{"formula": "monoclinic VSn2Se6", "sg": "C2/m", "case": "2D sheet, 1-layer-thick film", "xc": "HSE06+D3(BJ)", "maximum site-projected spin moment [Bohr magnetons]": 1.439}
{"formula": "Au2AgIn", "sg": "I-4m2", "case": "(100) surface, 6.1 Å film", "xc": "PBEsol", "density of states within about 0.2 eV of the Fermi energy [states/eV per atom]": 0.387}
{"formula": "orthorhombic Mg2Sc2CoPd7Ga4", "sg": "Immm", "case": "two dopants in close proximity", "xc": "PBEsol", "density of states within about 0.4 eV of the Fermi energy [states/eV per atom]": 0.512, "E_int of the pair (< 0 for attraction) [eV]": -0.115}
{"formula": "orthorhombic CaAuAl", "sg": "Pnma", "case": "Ca(Au) (q = 0), 24-atom supercell, referenced to the pure elements", "xc": "SevenNet-l3i5 (machine-learned potential)", "E_f [eV]": 2.6}